Simulation summary

## Ga2SeS, neutral Se-on-S antisite (SeS) in a sheet, 36-atom cell
DFT (PBE) results
remark: doubtful
ionization energy: 6.14 eV

## silver gallium ditelluride in I-42d, (110) face, 4.5 Å film
r²SCAN+D3(BJ) results
ionization energy: 5.78 eV